crystal	symmetry	system	method	electron affinity [eV]
triclinic BaAg2GeSeS3	P1, No. 1	(1-11)-oriented surface, 2 S termination above BaAg2Ge, from the bulk band edges	r2SCAN+rVV10	4.0
tetragonal Cu2CoSiS4	I-42m, No. 121	(101)-oriented surface, half a plane of Co termination above S, from the bulk band edges	r2SCAN meta-GGA	5.2
orthorhombic Na2S2O6·2H2O	Pnma, No. 62	(011)-oriented surface, O termination above O and Na, from the bulk band edges	r2SCAN meta-GGA	1.4
monoclinic ordered Cd0.5Zn0.5Te0.75Se0.25	C2, No. 5	(11-1)-oriented surface, CdTe termination above ZnTe, from the bulk band edges	r2SCAN+rVV10	4.2
BaMnB2O5	P21/c	(001) surface, ending in Mn over O, from the bulk band edges	r2SCAN+U	1.4
orthorhombic CsN3O4	Pca21, No. 29	(010)-oriented surface, O termination above N, from the bulk band edges	r2SCAN meta-GGA	3.6
trigonal Ba3NiTa2O9	P-3m1, No. 164	(0001)-oriented surface, half a plane of Ni termination above Ba, from the bulk band edges	r2SCAN+U	0.7
LaAl3O6	C2/c	(110) surface, ending in O over LaAlO2, from the bulk band edges	r2SCAN meta-GGA	3.6